Formula; Space group; Case; Method; Remark; Result
CH2NH adsorbed on Ru(10-15); -; -; rev-vdW-DF2; this method missed its lab check on binding energies; "harmonic free energy of adsorption at 10 Pa (200 °C) -1.05 eV; harmonic free energy of adsorption at 10 Pa (300 °C) -0.79 eV; harmonic free energy of adsorption at 10 Pa (400 °C) -0.53 eV"
GaF3(01-12) with one added GaF3 unit; -; reaction Ga* + F* + Al(CH3)3(g) → Ga(CH3)* + AlF(CH3)2(g) at the added Ga atom (originally bonded to 6 F), 2.01 nm² cell; RPBE//r²SCAN+rVV10; not checked against measurements; reaction energy of the ligand's uptake -1.69 eV
AlN; F4̄3m, no. 216; three-layer twin on (111), both faces together, repeated every 53 Å; r²SCAN; not checked against measurements; "computed band gap narrowing 0.134 eV; valence band edge relative to the perfect crystal's 0.124 eV; conduction band edge relative to the perfect crystal's -0.010 eV"
gas-phase reaction InMe3(NHMe2) → InMe3 + HNMe2; -; -; a collision-limit estimate on ωB97M(2)//PBE0-D3(BJ); not checked against measurements; "log10 of an upper bound on the high-pressure rate constant in s⁻¹ (200 °C) 9.5; log10 of an upper bound on the high-pressure rate constant in s⁻¹ (300 °C) 11.0; log10 of an upper bound on the high-pressure rate constant in s⁻¹ (400 °C) 12.0"
clean (111) surface of copper; -; butanethiol adsorbed, 0.88 nm² cell; r²SCAN+rVV10; -; "change in the cell's dipole moment on adsorption (positive if its positive end points outward) 0.55 e Å; change in work function on adsorption -1.12 eV; zero-point correction to the adsorption energy 0.00 eV; harmonic entropy of adsorption (250 °C, 1 bar) -175 J/(mol K)"
a free-standing (100) film of 10 cation layers cut from α-PbO2-type (Pbcn) SnO2; -; indexed on a 4.7 × 5.7 × 5.2 Å cell, bare; r²SCAN+rVV10; "not checked against measurements; the k-mesh can miss a band edge"; "ionisation energy (mean of both faces) 8.29 eV; electron affinity (mean of both faces) 6.70 eV; computed band gap (counting any surface states) 1.6 eV"
water-induced Nb–N bond breaking at an oxidized niobium nitride surface under aqueous conditions (cluster model: NbO(OH)₂-NHNbO(OH)₂); -; 3 further explicit waters, in pure water, hydrolysis; ωB97M-V/C-PCM//B3LYP-D4; "this method missed its lab check; the metal has fewer neighbors than in many solids, so may react far more easily than its film; the metal may hold too few waters; ωB97M-V's barriers on metals are below measured ones; forms with a further bridge, which can be much lower, were left out"; "Gibbs energy barrier at 25 °C (largest rise from the reactants or any minimum reached first) 27.8 kJ/mol; log10 of the Eyring rate per bond in s⁻¹ (25 °C, in pure water) 7.9"
amorphous SiO₂ surface with an OH density of 4.1 nm⁻²; -; HCOOH adsorbed, 1.45 nm² cell; r²SCAN+rVV10; "one patch of a glass that a learned potential made; the slab has a lower form"; "change in the cell's dipole moment on adsorption (positive if its positive end points outward) -0.17 e Å; zero-point correction to the adsorption energy 0.09 eV; harmonic entropy of adsorption (250 °C, 1 bar) -172 J/(mol K)"
monoclinic Ga₂O₃; -; fluorine-vacancy pair (FO–VO), charge +1, on the O site with 3 Ga at 1.84 to 1.94 Å, atom: F with 3 Ga at 2.05 to 2.12 Å and 1 O at 2.62 Å, part of the defect; PBEsol ΔSCF on r²SCAN geometries; such values missed their lab check, which had only other elements; core-level F 1s binding-energy shift (relative to F on O's site at charge +1) -0.53 eV
pristine MgO(100) surface; -; "top Mg atom (originally bonded to 5 O) carrying 1 tfac (the surface has 1 H on its O atoms; tfac = trifluoroacetylacetonate), 1.41 nm² cell"; r²SCAN+rVV10; -; "Bader charge of the Mg atom 1.76 e; total Bader charge of the ligands -0.98 e; outward displacement of the Mg atom 0.14 Å; length of the Mg atom's shortest bond to the surface 2.03 Å; number of the Mg atom's remaining bonds to the surface 5"
aqueous [Fe(C2O4)3]³⁻; -; "distorted octahedral, sextet, ligand bound by 6 carboxyl O; ligand, in any protonation state: oxalate"; ωB97M-V/SMD//B3LYP-D4 with no outer waters; -; "HOMO energy -9.751 eV; LUMO energy (may be a diffuse state) -0.713 eV; continuum solvation energy -1386.3 kJ/mol; dipole moment (about the center of mass) 0.03 D"
an isolated pair of neutral B and Ar atoms; -; lowest electronic state found; scalar-relativistic r²SCAN; -; "energy of the next electron configuration found above the lowest (0.7 Å apart) 0.48 eV; energy of the next electron configuration found above the lowest (0.8 Å apart) 0.87 eV; energy of the next electron configuration found above the lowest (1 Å apart) 0.98 eV; energy of the next electron configuration found above the lowest (1.1 Å apart) 0.75 eV; energy of the next electron configuration found above the lowest (1.2 Å apart) 0.57 eV; energy of the next electron configuration found above the lowest (1.3 Å apart) 0.48 eV"